Simulation summary

crystal & case & functional & remark & minimum energy thermochemically required for the reaction at 0 K [eV] \\
\hline
the gas-phase dissociative electron attachment e⁻ + Si(OH)2(OEt)2 → Si(OH)(OEt)2⁻ + OH & - & ωB97M-V//ωB97X-D3(BJ) & not checked against measurements & 4.38 \\
gas-phase DEA reaction SnI4 + e⁻ → SnI3 + I⁻ & - & CCSD(T)//ωB97X-D3(BJ) & not checked against measurements & -0.69 \\
gas-phase dissociative ionization e⁻ + tBuF → tBu⁺ + F + 2 e⁻ & parent molecule: tert-butyl fluoride & CCSD(T)//ωB97X-D3(BJ) & - & 11.78 \\
gas-phase ion-pair dissociation e⁻ + SnF2I → SnF2⁺ + I⁻ + e⁻ & - & B2GP-PLYP-D3(BJ)//ωB97X-D3(BJ) & not checked against measurements & 8.74 \\
YCl3⁻ + CO⁺ ion-pair channel of gas-phase YCl3(CO) under electron impact & - & CCSD(T)//ωB97X-D3(BJ) & not checked against measurements & 13.06 \\
gas-phase ion-pair dissociation e⁻ + CoOF2 → CoOF⁺ + F⁻ + e⁻ & - & B2GP-PLYP-D3(BJ)//ωB97X-D3(BJ) & not checked against measurements; a ground state's spin is unsure & 11.80 \\
formation of the HfF2⁺/OH⁻ ion pair in electron collisions with free HfF2(OH) molecules & - & r2SCAN-D4//ωB97X-D3(BJ) & not checked against measurements & 11.58 \\
the gas-phase dissociative ionization e⁻ + SnHI3 → SnHI2⁺ + I + 2 e⁻ & - & CCSD(T)//ωB97X-D3(BJ) & not checked against measurements & 10.01 \\
Ca⁺ + O2CH + 2e⁻ product channel in the electron ionization of gas-phase Ca(O2CH) & - & CCSD(T)//ωB97X-D3(BJ) & not checked against measurements & 10.96 \\
gas-phase dissociative ionization e⁻ + AlEt2Cl → AlEt2 + Cl⁺ + 2 e⁻ & - & ωB97M-V//ωB97X-D3(BJ) & not checked against measurements & 18.35 \\
gas-phase dissociative electron attachment e⁻ + BCl2(dmp) → BCl(dmp) + Cl⁻ & dmp: 3-dimethylaminopropyl & PBE0-D3(BJ)//ωB97X-D3(BJ) & not checked against measurements & 1.44 \\
gas-phase EI fragmentation Zn(OSiH3) + e⁻ → [SiH3O]⁺ (rearrangement ion) + Zn + 2e⁻ & - & PBE0-D3(BJ)//ωB97X-D3(BJ) & not checked against measurements & 8.28 \\
gas-phase dissociative electron attachment e⁻ + SnH2(tBu) → SnH2 + tBu⁻ & - & ωB97M-V//ωB97X-D3(BJ) & not checked against measurements & 1.46 \\
gas-phase dissociative ionization e⁻ + AsH(OMe) → As(OMe) + H⁺ + 2 e⁻ & - & CCSD(T)//ωB97X-D3(BJ) & not checked against measurements & 16.43 \\
gas-phase dissociative electron attachment e⁻ + V(OMe)3 → V(OMe)2 + OCH3⁻ & - & B2GP-PLYP-D3(BJ)//ωB97X-D3(BJ) & not checked against measurements & 1.89 \\
gas-phase dissociative attachment (e + TaF(NH2) → NH2⁻ + TaF) & - & PBE0-D3(BJ)//ωB97X-D3(BJ) & not checked against measurements; a ground state's spin is unsure & 4.00 \\
gas-phase electron-impact dissociative ionization AlCl2(OCH2CF3) + e⁻ → AlCl(OCH2CF3)⁺ (rearranged) + Cl + 2e⁻ & - & ωB97M-V//ωB97X-D3(BJ) & not checked against measurements & 11.72 \\
gas-phase dissociative ionization e⁻ + tBuNH2 → NHtBu⁺ (rearranged) + H + 2 e⁻ & parent molecule: tert-butylamine & r2SCAN-D4//ωB97X-D3(BJ) & - & 9.07 \\
V⁻ + I channel of DEA to gaseous VI & - & PBE0-D3(BJ)//ωB97X-D3(BJ) & not checked against measurements; includes a large, rough spin-orbit shift & 2.62 \\
the gas-phase dissociative electron attachment e⁻ + ReI3 → ReI2 + I⁻ & - & r2SCAN-D4//ωB97X-D3(BJ) & not checked against measurements & -0.69 \\
gas-phase electron-impact dissociative ionization e + YH2 → YH⁺ + H + 2e & - & CCSD(T)//ωB97X-D3(BJ) & not checked against measurements & 8.87 \\
gas-phase DEA reaction SnFI2 + e⁻ → SnI2 + F⁻ & - & B2GP-PLYP-D3(BJ)//ωB97X-D3(BJ) & not checked against measurements & -0.29 \\
gas-phase dissociative ionization e⁻ + TiCpMe → TiMe + Cp⁺ + 2 e⁻ & - & ωB97M-V//ωB97X-D3(BJ) & not checked against measurements; unsure, as CCSD(T) disagrees & 12.64 \\
gas-phase dissociative electron attachment e⁻ + AlMe(OMe) → AlMe + OCH3⁻ & - & ωB97M-V//ωB97X-D3(BJ) & not checked against measurements & 1.73 \\